[DFT-r2SCAN] sodium lanthanum sulfate (NaLa(SO4)2) (P-1), neutral lanthanum vacancy (V_La), under lanthanum-rich conditions: formation energy = 16.13 eV
[r2SCAN+U] calcite-type cobalt(II) carbonate, neutral carbon vacancy (V_C), under carbon-rich conditions: formation energy = 6.84 eV
[DFT-r2SCAN] B3 beryllium selenide, neutral selenium vacancy (V_Se), under selenium-rich conditions: formation energy = 5.24 eV
[DFT-r2SCAN] ScAl7N8 (Cm), neutral Al vacancy, site 4b at 0.34 0.25 0.17, Al-rich: formation energy = 9.32 eV
[DFT-r2SCAN] rubidium uranyl nitrate (RbUO2(NO3)3) (R-3c), neutral nitrogen vacancy (V_N), under nitrogen-rich conditions: formation energy = 2.43 eV
[r2SCAN+rVV10] K4PdP2S8 (P-1), neutral potassium vacancy (V_K), under K-rich conditions, 2i site with fractional coordinates 0.3, 0.33, 0.14: formation energy = 3.97 eV
[DFT-r2SCAN] rhombohedral BiAlO3 (R3c), neutral oxygen vacancy (V_O), under oxygen-rich conditions: formation energy = 5.18 eV
[r2SCAN+rVV10] C14H13N5OZn (P-1), neutral C vacancy, site 2i at 0.35 0.35 0.5, C-rich: formation energy = 0.43 eV
[DFT-r2SCAN] LaIrIn (P-62m), neutral In vacancy, In-rich: formation energy = 1.83 eV
[DFT-r2SCAN] lanthanum aluminum titanium sulfide (La3AlTiS7) (P63), neutral titanium vacancy (V_Ti), under titanium-rich conditions: formation energy = 1.24 eV
[DFT-r2SCAN] Ca3Rh2Ga3 intermetallic (Pnma), neutral calcium vacancy (V_Ca), 4c site (0.2, 0.25, 0.12), under Ca-rich conditions: formation energy = 2.01 eV
[DFT-r2SCAN] chalcopyrite zinc tin nitride, neutral zinc vacancy (V_Zn), under zinc-rich conditions: formation energy = 5.28 eV
[DFT-r2SCAN] Zr2Al3 intermetallic (Fdd2), neutral aluminum vacancy (V_Al), Wyckoff position 16b (0.07, 0.12, 0.51), in the Al-rich limit: formation energy = 2.60 eV
[r2SCAN+U] potassium chromium(III) sulfate (KCr(SO4)2) (P-3), neutral sulfur vacancy (V_S), under sulfur-rich conditions: formation energy = 8.69 eV
[DFT-r2SCAN] stannite copper manganese tin selenide, neutral manganese vacancy (V_Mn), under manganese-rich conditions: formation energy = 1.91 eV
[DFT-r2SCAN] Ba5Sn3 intermetallic (I4/mcm), neutral barium vacancy (V_Ba), 4c site (0, 0, 0), under Ba-rich conditions: formation energy = 1.73 eV